MoTa3N4 (P2/m, No. 10), C incorporated on the N sublattice (CN) (next to 1 Mo and 5 Ta), 1-in-16 replacement
functional: hybrid DFT (HSE06)
remark: doubtful: it includes the strain energy of another functional's geometry
substitution energy E_sub: 1.04 eV

Rh3TiZr2 (Immm, No. 71), neutral Rh interstitial (Rh_i), 36-atom simulation cell, with respect to the elemental phases
functional: optB88-vdW
remark: doubtful: it includes the strain energy of another functional's geometry
formation enthalpy: 3.29 eV

Al4Au3AgO8 (Imm2, No. 44)
functional: revTPSS
calculated electronic band gap: 0.71 eV

AlRh2Sc3 (P4/mmm, No. 123)
functional: SG4
calculated electronic band gap: 0.00 eV

ordered Ge0.75Si0.25 (R3m, No. 160), P incorporated on the Ge sublattice (PGe) (site 1 of 6), 1-in-24 replacement
functional: hybrid DFT (HSE06)
remark: doubtful: it includes the strain energy of another functional's geometry
substitution energy E_sub: 0.80 eV

BaSbAs (11-20) (P3m1, No. 156), 7.2 Å thick film
functional: r²SCAN+SOC
WF: 3.12 eV

ordered In0.375Ga0.375Al0.25Sb (Cm, No. 8), neutral Sb vacancy (VSb) (next to 4 Ga), simulation box of 48 atoms
functional: hybrid DFT (HSE06)
calculated electronic gap between occupied and empty levels: 0.000 eV

Co3Ti2Y (110) (P4/mmm, No. 123), 6.3 Å thick film
functional: DFT (r2SCAN)
mean NN distance: 2.494 Å
slab thickness between the outermost nuclei: 5.168 Å
minimum nearest-neighbour distance: 2.338 Å

Sn4Pt2Mn (R-3m, No. 166), Co incorporated on the Pt sublattice (CoPt), 1-in-8 replacement
functional: DFT-PBEsol
DOS near EF (about ±0.4 eV): 0.414 states/eV per atom
spin polarization P close to the Fermi level: -12.66 %
total spin magnetic moment of the cell: 13.62 Bohr magnetons
max. atomic spin moment ms: 3.435 Bohr magnetons

MnFe3 (P4/mmm)
functional: DFT-PBEsol
magnetic moment per atom: 1.79 μB per atom

ScRhSi3 (Cmmm), (100) surface, 3.9 Å film
functional: hybrid DFT (HSE06)
remark: doubtful
WF: 4.59 eV

CaNi2P4 (Fddd), (010) surface, 4.6 Å film
functional: optPBE-vdW
remark: doubtful
DOS near EF (about ±0.2 eV): 0.472 states/eV per atom

Ca4Ga8Sn3Ge (I4/mmm)
functional: AM05
remark: doubtful: it includes the strain energy of another functional's geometry
E_mix (ref. CaGa2Sn and CaGa2Ge, both P4/mmm): 5.601 meV per atom

CuBaGe3 (I4mm, No. 107)
functional: DFT (r2SCAN)
formation energy from the elements: -0.37 eV/atom

Nb5TiC3 (R3, No. 146), neutral Nb vacancy (VNb) (site 3 of 3), simulation box of 36 atoms
functional: DFT (LDA)
DOS near EF (about ±0.4 eV): 0.668 states/eV per atom

Au2CsF7 (C2/c, No. 15)
functional: DFT-PBEsol
V/N: 19.2 A^3/atom